Calculations on TmMn6Ge6 [P6/mmm] with r²SCAN yield a ρ of 8.28 g/cm3, an energy above the convex hull of competing phases of 10 meV/atom and a total DOS at the Fermi energy of 0.24 per eV per atom.